compound; symmetry; case; method; remark; result
Mn3Si; Fm-3m; Pt substituting for Si, 1 in 8; DFT (r2SCAN); doubtful: the cells may be in different spin or electronic states, so their differences needn't come from the stated change; "density of states within about 0.4 eV of the Fermi level 0.734 states/eV per atom; spin polarisation near the Fermi level -47.76 %; net spin moment of the cell 25.52 μB; largest spin moment on one atom 3.319 μB"
(10-10) trigonal MgPb2S2Se surface; P-3m1; 14.0 Å film; HISS; -; calculated band gap 1.31 eV
eta2-AlCu; C2/m; Ga substituting for Cu (site 2 of 3), 6.67% Ga; HSEsol; -; density of states within about 0.4 eV of the Fermi level 0.184 states/eV per atom
SrAg2GeS4; I222; -; DFT-PBEsol; -; "shear modulus (Hill average) 18.00 GPa; Young's modulus (Hill average) 48.31 GPa; Poisson's ratio (Hill average) 0.342; longitudinal speed of sound in a polycrystal 3.947 km/s; transverse speed of sound in a polycrystal 1.933 km/s"
trigonal VSnS2Se2; P-3m1; -; PBEsol+SOC; -; "density of states within about 0.4 eV of the Fermi level 0.382 states/eV per atom; largest spin moment on one atom 1.156 μB; largest orbital moment on one atom, in size 0.011 μB"
Al8P5As3; Cm; -; DFT-PBEsol; -; "shear modulus (Hill average) 41.70 GPa; Young's modulus (Hill average) 106.8 GPa; Poisson's ratio (Hill average) 0.281; Vickers hardness (empirical estimate) 6.296 GPa"
(001) tetragonal Ca4PbTe5 surface; I4/mmm; 15.8 Å film; r2SCAN+rVV10; -; surface energy 0.47 J/m²
(010) orthorhombic KLiBr2 surface; Cmcm; 14.5 Å film; hybrid DFT (HSE06); -; calculated band gap 5.19 eV
(11-20) trigonal Cr2NbMoN4 surface; P3m1; 7.0 Å film; DFT-PBEsol; -; work function 4.06 eV
(100) tetragonal V3Ga2 surface; P4/mbm; 13.0 Å film; DFT (r2SCAN); -; "mean distance to the nearest neighbour 2.491 Å; distance between the film's outermost nuclei 12.31 Å; shortest distance between two atoms 2.439 Å"
monoclinic Al2TaNbO8; Cm; neutral He in an interstitial position, 36-atom cell; hybrid DFT (HSE06); -; largest shift of a host atom 0.038 Å
tetragonal ScTe; P4/nmm; neutral Te-on-Sc antisite defect, 32-atom cell; DFT (r2SCAN); -; "mean outward shift of the defect site's first shell of neighbours -0.014 Å; largest shift of a host atom 0.743 Å"
monoclinic Sr4Al2Ge2BiAs; Pm; -; DFT (LDA); -; density of states within about 0.4 eV of the Fermi level 0.243 states/eV per atom
K2NaInSb2; Cmce; neutral Sb vacancy (9-fold site), 24-atom cell, from the pure elements; SevenNet-l3i5 (machine-learned potential); -; formation energy 1.02 eV
rhombohedral LaFeAl2O6; R3; neutral vacancy on the Al sublattice (site 2 of 2), 40-atom cell, from the pure elements; DFT (r2SCAN); "not the ground state; doubtful"; formation energy 10.19 eV
trigonal GaAl3As4; P3m1; neutral vacancy on the As sublattice (site 4 of 8), 64-atom cell, from the pure elements; r2SCAN+D3(BJ)-ATM; doubtful: it includes the strain energy of another functional's geometry; formation energy 4.33 eV